DFT results

[MS-B86bl] triclinic Pd₅S₂ [P1̄, No. 2], neutral sulfur vacancy, 28-atom cell: density of states within about 0.4 eV of the Fermi energy = 0.601 states/eV per atom
[optPBE-vdW] Y2Cu4GaAl3 [P-4m2]: density of states within about 0.4 eV of the Fermi energy = 0.486 states/eV per atom
[DFT-HSE06] AlB2-type ZrB₂ [P6/mmm, No. 191], zirconium-site copper, 12.5% Cu: density of states within about 0.4 eV of the Fermi energy = 0.129 states/eV per atom
[DFT-r2SCAN] Y6As5S [C2/m], Sc substituting for Y (site 2 of 2), 1 in 18: density of states within about 0.4 eV of the Fermi energy = 0.169 states/eV per atom
[N12] orthorhombic UScS₃ [Cmcm, No. 63], scandium-site cadmium, 1 in 6: density of states within about 0.4 eV of the Fermi energy = 0.945 states/eV per atom, spin polarization near the Fermi level = 82.85 %, total spin magnetic moment of the cell = 15.43 μ_B, largest local spin magnetic moment μ_spin = 2.433 μ_B
[DFT-PBEsol] MgAu8Ga2 [P-1], neutral Mg-on-Ga antisite, 33-atom cell: density of states within about 0.4 eV of the Fermi energy = 0.251 states/eV per atom
[DFT-r2SCAN] monoclinic La₅Sn₂O₁₂ [C2/m, No. 12]: density of states within about 0.4 eV of the Fermi energy = 0.868 states/eV per atom
[HISS] orthorhombic HfZr₂O [Pnna, No. 52]: density of states within about 0.4 eV of the Fermi energy = 0.334 states/eV per atom
[DFT-r2SCAN] monoclinic YAg₉Bi₂ [C2/m, No. 12], neutral silver vacancy (site 1 of 3), 36-atom cell: density of states within about 0.4 eV of the Fermi energy = 0.406 states/eV per atom
[DFT-HSE06] Ti3C2O [C2/m], neutral Ti vacancy (site 2 of 2), 36-atom cell: density of states within about 0.4 eV of the Fermi energy = 0.224 states/eV per atom
[HSE12] Ti2Pt2NiCuZn2 [P-4m2]: density of states within about 0.4 eV of the Fermi energy = 0.481 states/eV per atom
[DFT-HSE06] cubic Pd₂Si [Fm3̄m, No. 225]: density of states within about 0.4 eV of the Fermi energy = 0.393 states/eV per atom
[DFT (LDA)] Sc2Rh5CuB2 [P4/mbm]: density of states within about 0.4 eV of the Fermi energy = 0.498 states/eV per atom
[MGGAC] trigonal Pd₃Ni₃GeSi₂ [P31m, No. 157], silicon-site cobalt, 1 in 6: density of states within about 0.4 eV of the Fermi energy = 0.356 states/eV per atom, spin polarization near the Fermi level = -11.55 %, total spin magnetic moment of the cell = 3.103 μ_B, largest local spin magnetic moment μ_spin = 2.256 μ_B
[r2SCAN+SOC] Ti3SnC [C2/m], W substituting for Ti (site 2 of 2), 1 in 18: density of states within about 0.4 eV of the Fermi energy = 0.859 states/eV per atom
[r2SCAN+D3(BJ)] orthorhombic TaMoTe₄ [Pmn2₁, No. 31]: density of states within about 0.4 eV of the Fermi energy = 0.394 states/eV per atom